## isolated Ru adatom at the B-type step (triangular microfacet) on Hf(0001)
DFT-PBEsol results
remark: the adatom is metastable, as it's lower once it enters or rearranges the surface
closest Hf contact distance at the base of the step: 2.43 Å
Hirshfeld local magnetic moment magnitude at the bottom of the step: 0.00 μB

## substitutional nitrogen (N_O) near the interface in an amorphous SiO2-on-InGaZnO4 stack, both layers amorphous, distance to interface 1 = 6.5 Å, in a-InGaZnO4, nearest neighbors 1 × Ga, 1 × In, 1 × Zn
HISS results
remark: one site in one model; includes a wider rearrangement of the stack; a lower state of another sort isn't counted; not converged with the cell's size; an unsure charge correction; the same calculation in HSE06 missed its lab check
U_eff = E(q+1) + E(q−1) − 2E(q) at q = +4: 1.67 eV

## Ti(NMe2)4 adsorbed on bare θ-TaN(0001), ending in Ta, adsorbed as the whole molecule, 1.12 per square nanometre
rev-vdW-DF2 results
remark: the same calculation in r2SCAN+rVV10 missed its lab check; the surface is metastable, as it has a lower form; at best metastable, as a reacted form is lower in r2SCAN+rVV10
adsorption energy E_ads (negative = exothermic): -3.28 eV

## amorphous In2O3, In atom (bonded to 5 O at 2.00 to 2.18 Å), defect-free, quenched sample 7
LAK on r2SCAN geometries results
remark: such values missed their lab check, which had only other elements; a learned potential made the glass
¹¹⁵In NQCC (C_Q): 327 MHz

## a-InGaO (In:Ga = 2:1), In atom (bonded to 7 O; 2.75 Å from the defect) at interstitial H (charge -1; as a hydroxyl; nearest metals Ga at 2.3 Å, In at 2.4 Å, In at 2.5 Å, In at 2.7 Å and In at 2.8 Å)
DFT (r2SCAN) results
remark: such values missed their lab check, which had only other elements; a learned potential made the glass; it may ionize in a larger cell; metals trap two of the electrons, and in HSE06 such forms are almost never as stable as charge +1
¹¹⁵In NQCC (C_Q): -179 MHz
EFG asymmetry parameter η: 0.64

## gas-phase protolysis Pt(CH3)(cod)I + HI → Pt(cod)I2 + CH4, cod: 1,5-cyclooctadiene
ωB97M-V//ωB97X-D3(BJ) results
remark: this method missed its lab check on activation energies
ΔH‡(298 K) relative to separated reactants on the singlet surface: 59.1 kJ mol⁻¹

## CH3O on Rh(111) with 11.9 preadsorbed F atoms per nm², in-plane cell area 1.01 nm²
optB88-vdW//rev-vdW-DF2 results
remark: the same calculation in rev-vdW-DF2 missed its lab check on clean surfaces
ΔEf (vs. CH4(g), H2O(g), H2(g)): 0.87 eV
change in E_ads with respect to the pristine surface (positive = less strongly bound): 0.11 eV

## Si(100)-(2×1) with the dangling bond of each dimer atom saturated by H, band of the C-C stretch of CH bonded to two C (mixed with the bend of CH bonded to two C; the 3rd highest in wavenumber of 4 such; one mode per cell) at the reacting site after the step Si-H* + SiPh(OMe)3 → Si-SiPh(OMe)2* + MeOH, in-plane cell area of 1.2 nm²
rev-vdW-DF2 results
remark: the product may have lower forms
harmonic frequency: 1294 cm-1